Calculated properties

Na$_3$FeF$_6$ (R$\bar{3}$) by r2SCAN+U -> theoretical E$_g$ 4.09 eV
YMnRuO$_6$ (P$\bar{3}$1c) by r2SCAN meta-GGA -> cell volume per atom 11.8 Å^3/atom
BeSiP$_2$ (I$\bar{4}$2d) by HSE06 hybrid DFT -> theoretical E$_g$^dir 1.87 eV
Co$_2$FeSe$_4$ (C2/m), double counting: fixed, kelvin: 600 by PBEsol+DMFT at 600 K with a fixed double counting, paramagnetic -> DMFT bandgap E$_g$ in the PM phase 0.0 eV, largest dynamically screened local magnetic moment along a single axis in the paramagnetic phase (DMFT) 2.3 Bohr magnetons, largest instantaneous local magnetic moment along one axis from DMFT 2.62 Bohr magnetons